Relaxed structures from a DFT study of interstitial C near the interface of SiO2 on 4H-SiC(11-20)

They can include metastable forms and reference structures, such as a clean host or a free molecule. Learned potentials proposed many of the starting structures, and made any amorphous part.

A periodic cell (C81H4O57Si106, charge +1, net moment 1 μB), relaxed in r2SCAN:
248
Lattice="10.6618 0 0 0 10.0772 0 0.455 0.5969 26.1351" pbc="T T T"
C 6.461 9.454 0.538
Si 2.678 0.076 0.61
C 2.741 1.992 0.612
C 4.504 7.036 0.638
Si 6.318 7.56 0.622
C 0.908 9.501 0.605
C 8.006 2.07 0.667
Si 4.515 5.143 0.703
Si 8.127 0.188 0.769
Si 6.265 2.688 0.817
C 0.927 4.507 0.792
C 6.288 4.553 0.796
Si 1.067 7.67 0.773
Si 9.888 5.239 0.887
Si 1.095 2.725 0.956
C 10.057 7.035 0.99
Si 5.414 0.094 2.136
Si 0.078 0.08 2.193
C 0.058 1.987 2.219
Si 3.652 2.627 2.244
Si 8.938 2.667 2.206
C 3.645 4.516 2.246
C 7.204 7.056 2.217
Si 3.671 7.674 2.23
C 3.616 9.571 2.165
C 5.394 1.987 2.281
C 8.967 4.529 2.32
Si 1.891 5.171 2.309
Si 7.192 5.172 2.312
C 1.912 7.043 2.299
Si 8.964 7.722 2.282
C 8.965 9.601 2.276
Si 2.761 0.115 3.748
C 0.982 9.569 3.744
C 6.302 9.569 3.718
Si 8.076 0.14 3.795
C 2.742 2.014 3.761
C 8.08 2.027 3.764
Si 0.978 2.646 3.817
Si 6.3 2.635 3.81
C 0.978 4.529 3.811
C 6.304 4.526 3.818
Si 4.539 5.161 3.795
Si 9.86 5.17 3.837
C 4.552 7.058 3.764
C 9.866 7.067 3.815
Si 0.985 7.681 3.807
Si 6.321 7.686 3.766
Si 5.421 0.125 5.293
Si 10.753 0.123 5.307
C 5.419 2.018 5.331
C 10.744 2.019 5.32
Si 3.647 2.646 5.319
Si 8.968 2.652 5.321
C 3.649 4.535 5.323
C 8.979 4.537 5.35
Si 1.877 5.168 5.35
Si 7.203 5.169 5.347
C 1.88 7.062 5.329
C 7.207 7.064 5.308
Si 3.657 7.685 5.311
Si 8.978 7.693 5.344
C 3.647 9.573 5.289
C 8.972 9.581 5.318
C 2.759 2.026 6.844
C 4.548 7.066 6.841
C 0.986 9.581 6.843
C 6.316 9.579 6.833
Si 2.764 10.208 6.845
C 8.09 2.029 6.852
Si 0.986 2.653 6.872
Si 6.314 2.651 6.872
C 0.991 4.54 6.874
C 6.319 4.54 6.872
Si 4.546 5.172 6.866
Si 9.877 5.175 6.878
C 9.881 7.069 6.863
Si 0.994 7.692 6.869
Si 6.322 7.692 6.852
Si 8.092 10.213 6.86
C 5.428 2.031 8.402
C 10.76 2.034 8.405
Si 3.653 2.654 8.391
Si 8.984 2.659 8.394
C 3.663 4.543 8.398
C 8.994 4.546 8.399
Si 1.89 5.177 8.413
Si 7.219 5.178 8.405
C 1.892 7.072 8.396
C 7.222 7.072 8.383
Si 3.667 7.693 8.386
Si 8.997 7.698 8.402
C 3.656 9.581 8.377
C 8.987 9.585 8.387
Si 5.432 10.214 8.387
Si 10.763 10.216 8.396
C 2.764 2.031 9.913
C 8.096 2.037 9.919
Si 6.321 2.66 9.946
C 6.339 4.548 9.939
C 1.01 4.551 9.949
Si 4.564 5.177 9.938
Si 9.897 5.184 9.929
C 4.57 7.071 9.908
C 9.903 7.077 9.925
Si 1.012 7.703 9.94
Si 6.345 7.701 9.926
C 0.993 9.594 9.931
C 6.324 9.59 9.921
Si 2.77 10.215 9.926
Si 8.101 10.22 9.927
Si 0.993 2.663 9.957
Si 3.649 2.657 11.447
Si 8.986 2.669 11.448
Si 3.691 7.69 11.448
C 5.422 2.043 11.484
C 10.758 2.058 11.512
C 3.683 4.54 11.472
C 9.021 4.557 11.454
Si 1.919 5.188 11.489
Si 7.243 5.185 11.47
C 1.917 7.081 11.467
C 7.265 7.082 11.451
Si 9.038 7.713 11.468
C 3.663 9.58 11.459
C 8.993 9.598 11.455
Si 5.425 10.228 11.464
Si 10.768 10.234 11.48
C 2.724 2.017 12.929
C 4.64 7.018 12.923
C 8.059 2.024 12.951
Si 6.313 2.67 13.036
C 6.368 4.554 13.022
Si 4.587 5.141 13.02
Si 9.95 5.219 12.965
C 9.952 7.099 13.005
Si 1.072 7.725 13.027
Si 6.375 7.721 12.972
C 0.993 9.6 13.012
C 6.294 9.61 12.992
Si 2.759 10.213 12.999
Si 8.071 10.206 12.986
Si 1.007 2.709 13.069
C 1.078 4.606 13.061
Si 8.95 2.724 14.369
Si 3.872 7.664 14.441
Si 3.557 2.579 14.457
C 9.038 4.599 14.454
Si 7.295 5.291 14.489
C 7.263 7.152 14.519
Si 9.022 7.684 14.534
C 3.724 9.507 14.486
C 8.978 9.54 14.467
Si 10.682 10.203 14.506
C 5.347 2.023 14.568
C 10.684 2.017 14.565
C 3.724 4.483 14.614
Si 1.986 5.311 14.628
C 2.077 7.193 14.563
Si 5.448 10.21 14.588
H 8.49 9.921 15.372
H 2.851 2.068 15.647
O 8.338 2.331 15.842
O 4.794 7.271 15.781
O 3.056 9.491 15.805
O 6.211 9.478 15.849
O 5.467 2.668 15.883
O 0.95 5.022 15.852
O 6.472 4.978 15.858
Si 10.001 5.28 15.914
O 9.705 6.895 15.854
O 0.55 9.466 15.862
O 10.902 2.406 15.985
Si 5.023 4.265 15.99
Si 6.337 7.837 16.021
Si 1.783 8.421 15.97
Si 9.535 2.765 16.864
O 9.522 4.377 17.19
O 4.485 4.623 17.448
O 1.694 7.692 17.4
O 7.062 7.581 17.476
O 9.332 1.933 18.195
Si 1.883 8.143 18.936
Si 4.73 4.542 19.025
Si 7.384 8.237 18.955
O 3.439 8.549 19.038
O 8.798 9.047 19.016
O 6.087 9.162 19.227
O 0.783 9.273 19.304
O 6.279 4.547 19.477
O 4.059 3.202 19.552
O 3.987 5.799 19.697
O 4.204 0.723 19.796
Si 9.315 2.283 19.761
Si 4.616 9.266 19.862
O 10.338 3.514 20.024
O 1.648 6.931 19.979
Si 10.012 9.489 20.024
O 1.843 2.058 20.232
O 7.529 7.224 20.215
O 7.856 2.637 20.316
Si 3.448 1.986 20.368
O 9.82 0.948 20.481
Si 2.724 5.967 20.688
Si 6.996 3.907 20.785
Si 1.02 3.3 20.874
O 1.982 4.576 20.973
O 4.652 8.717 21.384
O 7.937 5.014 21.481
O 10.024 8.747 21.459
Si 7.558 6.567 21.694
O 5.902 3.442 21.873
O 3.725 2.03 21.967
O 3.369 6.526 22.071
O 6.058 6.671 22.318
O 0.537 2.973 22.374
Si 4.654 7.466 22.396
Si 5.117 2.323 22.715
O 8.621 7.151 22.794
O 6.019 0.998 22.893
C 0.695 6.29 22.913
Si 9.374 8.602 22.923
O 8.154 9.623 23.221
Si 7.256 0.694 23.887
Si 0.896 2.73 23.889
O 4.494 7.983 23.914
O 8.162 2.034 23.975
O 0.872 5.925 23.963
O 10.556 8.843 24.069
O 1.032 1.146 24.188
O 4.72 2.872 24.174
O 2.219 3.538 24.367
O 7.791 4.464 24.479
O 10.347 3.286 24.822
Si 8.72 3.168 24.973
Si 10.964 10.091 25.091
Si 3.648 3.517 25.158
O 6.523 10.442 25.322
O 7.415 7.339 25.438
Si 3.954 8.35 25.363
Si 7.795 5.737 25.519
O 3.853 9.989 25.488
O 4.183 5.011 25.567
O 2.419 7.792 25.604
O 9.492 10.486 25.616
O 9.405 5.671 25.729
H 6.009 2.806 25.777
H 1.884 5.489 26.039

A periodic cell (C81H4O57Si106), relaxed in r2SCAN:
248
Lattice="10.6618 0 0 0 10.0772 0 0.455 0.5969 26.1351" pbc="T T T"
C 8.115 2.163 0.547
Si 2.727 0.143 0.595
C 2.815 2.071 0.586
C 6.499 9.527 0.586
Si 8.172 0.275 0.749
Si 4.587 5.198 0.721
C 4.584 7.093 0.659
Si 6.383 7.635 0.659
Si 1.022 2.645 0.762
Si 6.343 2.751 0.779
C 0.942 4.549 0.776
C 6.348 4.618 0.826
Si 9.939 5.403 0.78
C 10.094 7.272 0.774
C 1.001 9.499 0.755
Si 1.218 7.656 0.964
Si 5.463 0.158 2.144
Si 3.703 2.667 2.182
Si 9.039 2.757 2.15
C 3.696 4.556 2.239
C 7.293 7.123 2.229
C 3.673 9.624 2.169
Si 0.147 0.161 2.264
C 5.472 2.047 2.257
C 0.136 2.054 2.26
C 9.05 4.649 2.275
Si 1.925 5.164 2.297
Si 7.267 5.241 2.316
Si 3.751 7.724 2.258
Si 9.069 7.79 2.256
C 9.025 9.679 2.274
C 2.024 7.035 2.426
Si 2.816 0.172 3.749
C 2.806 2.065 3.743
C 8.144 2.105 3.73
C 6.361 9.629 3.726
Si 8.134 0.211 3.783
Si 1.024 2.685 3.798
Si 6.36 2.693 3.787
C 1.028 4.568 3.826
C 6.362 4.583 3.817
Si 4.59 5.207 3.784
Si 9.924 5.229 3.818
C 4.634 7.109 3.784
C 9.931 7.129 3.81
Si 6.397 7.745 3.772
C 1.042 9.618 3.801
Si 1.052 7.729 3.859
Si 0.142 0.178 5.331
Si 5.472 0.176 5.289
C 0.136 2.068 5.332
C 5.472 2.069 5.32
Si 3.694 2.691 5.296
Si 9.025 2.706 5.303
C 3.698 4.581 5.321
C 9.029 4.592 5.341
Si 1.924 5.209 5.349
Si 7.252 5.218 5.343
C 7.265 7.115 5.32
Si 3.713 7.731 5.317
Si 9.035 7.745 5.335
C 3.699 9.62 5.297
C 9.02 9.636 5.321
C 1.936 7.104 5.373
Si 2.805 0.175 6.843
C 2.802 2.07 6.838
C 8.132 2.076 6.846
C 6.357 9.625 6.839
Si 8.133 0.183 6.856
Si 1.024 2.694 6.87
Si 6.355 2.696 6.861
C 1.03 4.582 6.881
C 6.361 4.584 6.873
Si 4.587 5.213 6.861
Si 9.918 5.219 6.873
C 4.594 7.108 6.851
C 9.923 7.115 6.871
Si 1.037 7.735 6.888
Si 6.368 7.737 6.851
C 1.028 9.624 6.868
C 5.463 2.071 8.399
C 10.792 2.073 8.413
Si 3.685 2.692 8.382
Si 9.017 2.699 8.394
C 3.695 4.581 8.397
C 9.026 4.586 8.402
Si 1.92 5.214 8.414
Si 7.251 5.216 8.405
C 1.925 7.11 8.415
C 7.255 7.112 8.389
Si 3.7 7.732 8.384
Si 9.029 7.738 8.401
C 3.689 9.62 8.384
C 9.018 9.627 8.395
Si 5.464 10.253 8.384
Si 10.795 10.257 8.405
C 2.789 2.065 9.91
C 8.121 2.073 9.933
Si 6.345 2.694 9.946
C 6.362 4.583 9.942
Si 4.586 5.21 9.934
Si 9.918 5.216 9.934
C 4.593 7.104 9.908
C 9.924 7.111 9.934
Si 1.034 7.737 9.944
Si 6.367 7.735 9.922
C 1.014 9.628 9.945
C 6.347 9.624 9.926
Si 2.793 10.249 9.925
Si 8.124 10.255 9.93
Si 1.015 2.696 9.959
C 1.031 4.583 9.953
Si 3.667 2.686 11.443
C 7.278 7.11 11.449
Si 3.702 7.719 11.435
C 5.444 2.072 11.489
C 10.772 2.087 11.52
Si 9.002 2.698 11.472
C 3.695 4.568 11.469
C 9.033 4.586 11.466
Si 1.929 5.216 11.488
Si 7.256 5.213 11.474
C 1.927 7.11 11.471
Si 9.048 7.742 11.47
C 3.676 9.609 11.464
C 9.005 9.629 11.467
Si 5.441 10.258 11.464
Si 10.781 10.265 11.486
C 2.732 2.04 12.922
C 4.645 7.04 12.904
C 8.081 2.054 13.004
Si 6.327 2.693 13.048
C 6.375 4.575 13.028
Si 4.594 5.163 13.013
Si 9.946 5.238 12.982
C 9.948 7.12 13.016
Si 1.066 7.749 13.02
Si 6.379 7.744 12.958
C 0.994 9.626 13.022
C 6.302 9.635 12.997
Si 2.76 10.238 12.998
Si 8.08 10.234 12.999
Si 1.015 2.731 13.072
C 1.077 4.627 13.06
Si 3.562 2.597 14.448
Si 3.844 7.684 14.397
Si 8.969 2.738 14.451
C 9.031 4.617 14.49
Si 7.279 5.302 14.507
C 2.065 7.21 14.536
C 7.254 7.161 14.503
Si 9.012 7.709 14.54
C 3.713 9.526 14.488
C 8.981 9.564 14.481
Si 10.691 10.223 14.525
C 5.351 2.042 14.576
C 10.715 2.043 14.596
C 3.718 4.501 14.597
Si 1.986 5.33 14.609
Si 5.442 10.223 14.589
H 8.489 9.941 15.386
H 2.862 2.083 15.64
O 4.737 7.254 15.73
O 0.953 5.062 15.838
O 3.053 9.477 15.816
O 6.187 9.458 15.843
O 5.459 2.694 15.892
O 6.424 5.007 15.869
Si 10.008 5.322 15.927
O 9.689 6.931 15.867
O 0.555 9.472 15.877
O 8.442 2.346 15.973
O 0.331 2.438 16.005
Si 4.975 4.286 16
Si 6.271 7.809 15.962
Si 1.775 8.407 15.964
Si 9.675 2.813 16.95
O 9.592 4.433 17.232
O 1.637 7.59 17.34
O 4.323 4.612 17.428
O 6.888 7.443 17.415
O 9.674 2.071 18.349
Si 1.656 7.801 18.937
Si 7.093 8.125 18.876
O 8.512 8.924 18.868
Si 4.495 4.307 18.997
O 5.778 9.044 19.1
O 3.221 8.06 19.247
O 3.952 2.845 19.331
O 0.544 8.936 19.281
O 6.06 4.353 19.374
O 3.684 10.455 19.6
O 1.309 6.494 19.836
Si 4.349 9.034 19.848
Si 9.277 2.121 19.91
O 3.67 5.367 19.867
Si 9.738 9.226 19.9
O 7.725 2.474 20.121
O 7.14 7.097 20.113
Si 3.275 1.747 20.269
O 1.682 1.981 20.279
O 9.615 0.653 20.45
Si 6.834 3.706 20.64
O 10.129 3.198 20.753
Si 2.394 5.735 20.786
O 9.55 8.345 21.227
Si 0.959 2.988 21.316
O 7.696 4.882 21.317
O 1.712 4.41 21.389
O 4.568 8.668 21.409
Si 7.081 6.352 21.546
O 3.725 1.735 21.821
O 5.786 3.236 21.754
O 2.946 6.658 21.999
O 5.556 6.328 22.097
Si 4.35 7.378 22.368
Si 5.016 2.173 22.672
O 7.948 7.045 22.717
Si 8.949 8.302 22.719
O 1.002 2.32 22.798
O 5.974 0.906 22.948
O 8.164 9.608 23.232
O 0.423 6.836 23.599
C 10.55 7.903 23.648
Si 7.255 0.686 23.908
O 8.108 2.063 23.936
O 4.39 7.88 23.904
O 4.557 2.843 24.059
O 10.061 3.82 24.069
Si 0.876 3.177 24.159
O 0.516 8.994 24.236
O 2.264 4.027 24.33
O 7.604 4.583 24.443
Si 8.668 3.339 24.764
Si 3.662 3.648 25.125
Si 3.983 8.351 25.386
O 6.546 10.465 25.357
O 4.351 5.074 25.537
Si 7.775 5.812 25.515
O 7.467 7.432 25.456
O 3.856 9.991 25.47
O 0.786 2.45 25.611
O 9.454 10.35 25.602
H 6.043 2.895 25.745
O 9.379 5.672 25.703
O 2.513 7.747 25.775
Si 10.757 9.417 25.759
H 1.927 5.534 26.038

A periodic cell (C81H4O57Si106), relaxed in r2SCAN:
248
Lattice="10.6618 0 0 0 10.0772 0 0.455 0.5969 26.1351" pbc="T T T"
C 6.466 9.445 0.539
Si 2.663 0.068 0.623
C 2.733 1.994 0.622
C 4.509 7.033 0.644
Si 6.333 7.547 0.626
C 0.909 9.494 0.631
C 8.002 2.069 0.666
Si 4.51 5.142 0.709
Si 8.135 0.182 0.767
Si 6.261 2.682 0.824
C 0.915 4.526 0.788
C 6.274 4.543 0.808
Si 0.998 7.637 0.8
Si 9.878 5.326 0.861
C 9.993 7.088 0.864
Si 1.086 2.747 0.962
Si 5.416 0.089 2.136
Si 0.076 0.081 2.193
C 0.057 1.996 2.225
Si 3.649 2.628 2.245
Si 8.94 2.69 2.197
C 7.212 7.057 2.223
Si 3.671 7.671 2.236
Si 9.012 7.696 2.221
C 3.62 9.571 2.173
C 5.392 1.982 2.29
C 3.639 4.516 2.252
C 8.971 4.55 2.316
Si 1.882 5.184 2.306
Si 7.197 5.178 2.312
C 1.928 7.047 2.309
C 8.969 9.599 2.276
Si 2.759 0.115 3.747
C 6.307 9.57 3.722
Si 8.084 0.138 3.784
C 2.74 2.016 3.767
C 8.083 2.032 3.763
Si 6.303 2.636 3.809
Si 0.974 2.653 3.813
C 0.974 4.534 3.815
C 6.303 4.526 3.823
Si 4.54 5.165 3.792
Si 9.856 5.188 3.827
C 4.562 7.06 3.773
C 9.86 7.078 3.826
Si 0.98 7.679 3.8
Si 6.334 7.684 3.76
C 0.982 9.573 3.751
Si 5.424 0.125 5.287
Si 10.753 0.126 5.303
C 5.419 2.019 5.335
C 10.744 2.023 5.324
Si 3.646 2.649 5.315
Si 8.968 2.658 5.314
C 3.648 4.538 5.326
Si 1.875 5.173 5.343
Si 7.205 5.172 5.343
C 1.881 7.066 5.335
C 7.211 7.067 5.315
Si 3.658 7.685 5.307
Si 8.985 7.694 5.338
C 3.648 9.575 5.293
C 8.973 9.585 5.322
C 8.98 4.542 5.352
C 2.759 2.029 6.848
C 4.549 7.068 6.846
Si 6.325 7.693 6.848
C 0.987 9.584 6.847
C 6.317 9.582 6.836
Si 2.764 10.21 6.841
C 8.09 2.032 6.854
Si 0.984 2.656 6.867
Si 6.314 2.653 6.868
C 0.99 4.543 6.877
C 6.319 4.542 6.875
Si 4.546 5.174 6.862
Si 9.876 5.18 6.873
C 9.881 7.073 6.874
Si 0.994 7.694 6.866
Si 8.094 10.216 6.854
C 5.428 2.033 8.405
C 10.759 2.037 8.408
Si 3.652 2.657 8.387
Si 8.983 2.662 8.389
C 3.663 4.545 8.4
C 8.994 4.549 8.402
Si 1.889 5.18 8.409
Si 7.219 5.18 8.402
C 1.893 7.075 8.4
C 7.222 7.075 8.387
Si 3.668 7.695 8.383
Si 8.998 7.7 8.4
C 3.656 9.584 8.381
C 8.987 9.589 8.39
Si 5.432 10.216 8.383
Si 10.763 10.219 8.393
C 2.763 2.033 9.915
C 8.095 2.04 9.921
Si 6.32 2.662 9.943
C 6.338 4.551 9.941
Si 4.564 5.179 9.935
Si 9.896 5.186 9.926
C 4.57 7.073 9.911
C 9.903 7.08 9.93
Si 1.012 7.705 9.938
Si 6.345 7.703 9.923
C 0.992 9.596 9.934
C 6.324 9.592 9.924
Si 2.769 10.217 9.923
Si 8.101 10.222 9.924
Si 0.992 2.666 9.953
C 1.009 4.553 9.951
Si 3.648 2.659 11.445
Si 8.985 2.671 11.446
Si 3.691 7.692 11.445
C 5.421 2.045 11.486
C 10.756 2.06 11.514
C 3.682 4.542 11.473
C 9.021 4.56 11.456
Si 1.918 5.19 11.486
Si 7.242 5.188 11.467
C 1.917 7.084 11.469
C 7.265 7.085 11.453
Si 9.037 7.716 11.466
C 3.662 9.582 11.461
C 8.992 9.6 11.457
Si 5.425 10.23 11.462
Si 10.768 10.236 11.478
C 2.723 2.019 12.93
C 4.639 7.02 12.923
C 8.058 2.027 12.954
Si 6.312 2.672 13.035
C 6.367 4.556 13.023
Si 4.586 5.144 13.018
Si 9.949 5.221 12.963
C 9.951 7.101 13.007
Si 1.071 7.727 13.025
Si 6.375 7.723 12.97
C 0.992 9.602 13.014
C 6.294 9.612 12.993
Si 2.758 10.215 12.997
Si 8.07 10.208 12.985
Si 1.006 2.711 13.067
C 1.077 4.608 13.062
Si 8.95 2.727 14.37
Si 3.87 7.666 14.437
Si 3.556 2.582 14.456
C 9.037 4.602 14.454
Si 7.293 5.293 14.487
C 7.261 7.153 14.519
Si 9.021 7.686 14.533
C 3.722 9.509 14.486
C 8.977 9.542 14.468
Si 10.681 10.205 14.506
C 5.345 2.025 14.569
C 10.683 2.019 14.567
C 3.723 4.486 14.613
Si 1.985 5.312 14.625
C 2.076 7.195 14.562
Si 5.447 10.211 14.587
H 8.489 9.923 15.373
H 2.851 2.072 15.648
O 8.338 2.336 15.845
O 4.79 7.271 15.779
O 3.055 9.491 15.807
O 6.209 9.477 15.85
O 5.465 2.67 15.886
O 0.949 5.025 15.85
O 6.471 4.979 15.857
Si 10 5.283 15.912
O 9.703 6.898 15.855
O 0.55 9.467 15.863
O 10.901 2.408 15.987
Si 5.021 4.268 15.991
Si 6.333 7.835 16.019
Si 1.783 8.421 15.97
Si 9.535 2.771 16.867
O 9.523 4.383 17.19
O 4.484 4.633 17.447
O 1.693 7.684 17.395
O 7.052 7.571 17.473
O 9.332 1.943 18.2
Si 1.865 8.123 18.939
Si 4.726 4.538 19.026
Si 7.368 8.225 18.956
O 8.775 9.048 18.998
O 3.418 8.534 19.053
O 6.063 9.139 19.224
O 0.76 9.251 19.291
O 4.062 3.188 19.531
O 6.275 4.544 19.474
O 3.974 5.785 19.704
O 4.199 0.713 19.778
Si 9.312 2.281 19.77
Si 4.599 9.255 19.872
O 10.34 3.503 20.045
O 1.629 6.902 19.968
Si 9.989 9.475 20.015
O 1.847 2.048 20.203
O 7.52 7.214 20.212
O 7.851 2.639 20.314
Si 3.451 1.977 20.358
O 9.811 0.935 20.471
Si 2.709 5.953 20.698
Si 6.986 3.905 20.789
Si 1.028 3.272 20.887
O 1.983 4.555 20.984
O 4.632 8.722 21.396
O 9.988 8.72 21.433
O 7.923 5.015 21.481
Si 7.54 6.567 21.701
O 5.883 3.437 21.862
O 3.723 2.02 21.954
O 3.348 6.533 22.071
O 6.033 6.672 22.305
O 0.568 2.897 22.374
Si 4.632 7.471 22.414
Si 5.108 2.32 22.721
O 8.598 7.155 22.793
O 6.009 0.997 22.895
C 0.666 6.268 22.917
Si 9.357 8.607 22.917
O 8.136 9.632 23.193
Si 7.254 0.699 23.892
Si 0.899 2.677 23.907
O 4.471 7.98 23.927
O 8.143 2.046 23.973
O 0.837 5.918 23.972
O 10.551 8.859 24.017
O 1.048 1.105 24.231
O 4.707 2.876 24.17
O 2.213 3.517 24.366
O 7.734 4.452 24.459
O 10.335 3.26 24.788
Si 8.711 3.185 24.974
Si 10.954 10.037 25.128
Si 3.637 3.512 25.169
O 6.523 10.43 25.32
O 7.42 7.31 25.441
Si 3.932 8.347 25.388
Si 7.784 5.707 25.527
O 3.851 9.989 25.501
O 4.177 5.008 25.568
O 2.407 7.795 25.629
O 9.482 10.507 25.594
H 5.994 2.792 25.794
O 9.375 5.509 25.755
H 1.892 5.499 26.044

A periodic cell (C81H4O57Si106, charge +2), relaxed in r2SCAN:
248
Lattice="10.6618 0 0 0 10.0772 0 0.455 0.5969 26.1351" pbc="T T T"
C 6.512 9.509 0.541
C 2.82 2.044 0.579
C 8.099 2.137 0.556
C 4.524 7.082 0.643
Si 6.333 7.624 0.629
Si 2.805 0.134 0.655
Si 8.182 0.236 0.739
C 0.907 4.445 0.736
Si 4.563 5.191 0.714
Si 1.061 2.587 0.779
Si 6.324 2.739 0.771
C 6.328 4.607 0.807
Si 1.108 7.718 0.799
C 1.041 9.563 0.782
Si 9.901 5.248 0.868
C 10.114 7.052 1.053
Si 5.478 0.139 2.149
C 0.104 2.013 2.223
C 5.456 2.03 2.248
Si 3.692 2.66 2.198
Si 8.989 2.698 2.174
C 3.667 4.546 2.23
C 7.227 7.095 2.218
Si 3.702 7.703 2.231
C 3.693 9.602 2.192
Si 0.124 0.129 2.297
C 8.988 4.56 2.313
Si 1.89 5.145 2.266
Si 7.22 5.207 2.317
C 1.932 7.04 2.312
Si 8.975 7.771 2.282
C 9.005 9.646 2.276
C 2.784 2.043 3.737
C 8.115 2.061 3.741
C 6.343 9.601 3.729
Si 2.806 0.149 3.762
Si 8.109 0.176 3.798
Si 1.008 2.665 3.79
Si 6.335 2.668 3.793
C 1.001 4.547 3.8
C 6.326 4.559 3.817
Si 4.554 5.184 3.788
Si 9.888 5.184 3.828
C 4.572 7.083 3.768
C 9.897 7.087 3.812
Si 1.018 7.697 3.821
Si 6.344 7.719 3.77
C 1.028 9.585 3.798
Si 0.123 0.15 5.336
Si 5.45 0.154 5.298
C 0.115 2.043 5.314
C 5.448 2.046 5.318
Si 3.672 2.67 5.304
Si 9.001 2.677 5.309
C 3.669 4.558 5.318
C 9 4.562 5.346
Si 1.898 5.185 5.34
Si 7.222 5.193 5.346
C 1.904 7.08 5.34
C 7.225 7.091 5.311
Si 3.679 7.71 5.316
Si 8.99 7.726 5.346
C 3.679 9.598 5.301
C 9.001 9.609 5.324
C 2.781 2.049 6.837
C 8.112 2.053 6.847
C 4.567 7.088 6.845
C 6.338 9.604 6.839
Si 8.112 0.161 6.864
Si 1.006 2.674 6.866
Si 6.335 2.675 6.865
C 1.007 4.561 6.87
C 6.337 4.563 6.872
Si 4.562 5.193 6.863
Si 9.895 5.194 6.875
C 9.898 7.089 6.86
Si 1.014 7.714 6.875
Si 6.338 7.717 6.856
C 1.009 9.602 6.865
Si 2.787 10.232 6.851
C 5.445 2.052 8.399
C 10.775 2.055 8.406
Si 3.668 2.675 8.384
Si 9.001 2.681 8.395
C 3.676 4.563 8.396
C 9.007 4.568 8.403
Si 1.902 5.196 8.41
Si 7.232 5.199 8.405
C 1.905 7.092 8.401
C 7.235 7.093 8.386
Si 3.68 7.715 8.387
Si 9.007 7.722 8.404
C 3.673 9.602 8.385
C 9.002 9.608 8.394
Si 5.447 10.235 8.39
Si 10.779 10.238 8.407
C 2.774 2.05 9.911
C 8.107 2.057 9.93
Si 6.332 2.681 9.943
C 1.018 4.569 9.95
C 6.347 4.567 9.943
Si 4.572 5.197 9.935
Si 9.906 5.202 9.933
C 4.579 7.089 9.909
C 9.911 7.096 9.928
Si 1.021 7.723 9.942
Si 6.353 7.72 9.927
C 1.002 9.614 9.943
C 6.335 9.609 9.928
Si 2.78 10.234 9.929
Si 8.111 10.24 9.934
Si 1.001 2.683 9.955
Si 3.655 2.677 11.44
Si 3.694 7.708 11.443
C 5.429 2.059 11.488
C 10.762 2.076 11.519
Si 8.991 2.688 11.465
C 3.686 4.557 11.472
C 9.025 4.574 11.466
Si 1.92 5.207 11.487
Si 7.249 5.203 11.472
C 1.92 7.099 11.469
C 7.271 7.098 11.453
Si 9.041 7.731 11.473
C 3.669 9.598 11.466
C 8.998 9.617 11.466
Si 5.432 10.243 11.468
Si 10.773 10.253 11.488
C 2.728 2.032 12.926
C 4.642 7.036 12.916
C 8.066 2.041 12.996
Si 6.317 2.688 13.03
C 6.368 4.565 13.031
Si 4.59 5.158 13.015
Si 9.946 5.233 12.981
C 9.948 7.114 13.014
Si 1.068 7.743 13.024
Si 6.38 7.733 12.971
C 0.992 9.619 13.022
C 6.3 9.624 12.999
Si 2.758 10.23 13.001
Si 8.078 10.222 13.001
Si 1.005 2.727 13.069
C 1.076 4.622 13.062
Si 8.96 2.736 14.432
Si 3.862 7.673 14.425
Si 3.544 2.604 14.451
C 9.035 4.613 14.484
Si 7.289 5.298 14.507
C 2.074 7.215 14.548
C 7.256 7.158 14.52
Si 9.018 7.701 14.545
C 3.714 9.53 14.501
C 8.98 9.557 14.483
Si 10.69 10.217 14.526
C 5.346 2.032 14.599
C 10.705 2.035 14.588
C 3.719 4.499 14.605
Si 1.984 5.33 14.617
Si 5.463 10.209 14.598
H 8.492 9.936 15.389
H 2.861 2.083 15.651
O 0.956 5.058 15.846
O 4.762 7.261 15.761
O 3.059 9.492 15.812
O 8.412 2.343 15.938
O 5.483 2.69 15.872
O 6.443 4.991 15.871
Si 10.009 5.313 15.932
O 9.7 6.924 15.867
O 0.558 9.476 15.881
O 6.201 9.463 15.857
O 0.305 2.437 15.99
Si 4.985 4.297 16
Si 6.302 7.816 16.006
Si 1.778 8.417 15.978
Si 9.636 2.803 16.927
O 9.577 4.418 17.226
O 4.378 4.619 17.442
O 1.681 7.621 17.366
O 6.954 7.504 17.463
O 9.582 2.024 18.302
Si 7.208 8.206 18.923
O 8.638 8.993 18.913
Si 4.606 4.309 19.002
Si 1.765 7.873 18.957
O 5.886 9.128 19.141
O 3.362 8.05 19.211
O 4.249 2.774 19.284
O 0.681 9.039 19.3
O 6.151 4.504 19.422
O 3.657 10.443 19.64
Si 4.435 9.069 19.849
Si 9.282 2.175 19.874
O 3.665 5.253 19.88
O 1.405 6.596 19.893
Si 9.876 9.32 19.933
O 1.819 2.221 20.123
Si 3.377 1.809 20.21
O 7.749 2.537 20.186
O 7.304 7.214 20.197
O 9.72 0.757 20.477
O 10.181 3.326 20.562
Si 6.908 3.818 20.684
Si 2.469 5.785 20.811
Si 0.99 3.125 21.16
O 9.749 8.473 21.293
O 7.827 4.951 21.364
O 4.659 8.704 21.408
O 1.67 4.547 21.474
Si 7.306 6.453 21.624
O 3.755 1.86 21.782
O 5.843 3.377 21.806
O 3.13 6.63 22.023
O 5.794 6.467 22.218
Si 4.496 7.425 22.375
Si 5.049 2.264 22.636
O 0.926 2.385 22.628
O 8.289 7.063 22.78
Si 9.133 8.439 22.766
O 5.992 0.989 22.91
O 1.605 9.537 23.006
O 8.137 9.638 23.179
O 10.413 8.506 23.818
C 0.744 9.463 23.829
Si 7.255 0.715 23.865
O 8.171 2.063 23.93
O 4.453 7.935 23.909
Si 0.896 3.173 24.007
O 4.562 2.859 24.054
O 10.121 3.83 24.235
O 2.241 3.982 24.357
O 7.652 4.587 24.452
Si 8.667 3.327 24.797
Si 3.675 3.635 25.123
O 6.56 10.489 25.326
O 0.899 2.136 25.358
O 7.396 7.431 25.426
Si 3.957 8.364 25.356
Si 0.521 10.535 25.432
O 4.306 5.076 25.538
Si 7.77 5.836 25.508
O 3.865 10.006 25.494
O 2.413 7.827 25.619
O 9.589 10.413 25.63
H 6.036 2.885 25.728
O 9.385 5.8 25.716
H 1.846 5.483 25.997
